Simulation summary

| Crystal | Symmetry | Theory | Remark | E_form [eV per atom] | experiment |
|---|---|---|---|---|---|
| RhIn₃ | Pm3̄m | r2SCAN meta-GGA | - | 0.00 | - |
| ZrWC | P3m1 | DFT (PBEsol) | - | -0.39 | - |
| WTaC₂ | Pmm2 | PET-MAD-S 1.6 (machine-learned potential) | - | -0.29 | - |
| K₃Ba | Fm3̄m | r²SCAN+D4 | doubtful: it includes the strain energy of another functional's geometry | 0.15 | - |
| YSc₂AlN₄ | Cmmm | PET-OMAD-S+D3(BJ) (machine-learned potential) | - | -1.87 | - |
| VRuN | P4/nmm | PET-OMAD-S (machine-learned potential) | - | -0.72 | - |
| smithsonite (zinc carbonate) | R3̄c | MACE-MPA-0+D3(BJ) (machine-learned potential) | - | -1.61 | formation enthalpy = -812.78 kJ/mol (smithsonite, 298 K) |
| Hf₃VN₄ | P4/mmm | r2SCAN meta-GGA | doubtful: it includes the strain energy of another functional's geometry | -1.83 | - |
| ordered Ta₀.₅Nb₀.₅ | P4/nmm | WC | doubtful: it includes the strain energy of another functional's geometry | -0.01 | - |
| Na₂LiSb | P6₃mc | DFT (PBEsol) | - | -0.44 | - |
| WC-type tantalum mononitride | - | SCAN | - | -1.29 | TaN (B35 type, P6/mmm): formation enthalpy = -59 kcal/mol (298 K) |
| TiWRuCu | P4mm | DFT (PBE) | doubtful: it includes the strain energy of another functional's geometry | -0.08 | - |
| LaCu₂ | P6/mmm | r2SCAN meta-GGA | - | -0.20 | - |
| PbGe₃O₈ | Immm | DFT (PBEsol) | - | -1.49 | - |
| HfNbN | P4/nmm | PET-OMat-S (machine-learned potential) | - | -1.16 | - |
| Al₃NP₂ | P3m1 | SevenNet-0 (machine-learned potential) | - | -0.63 | - |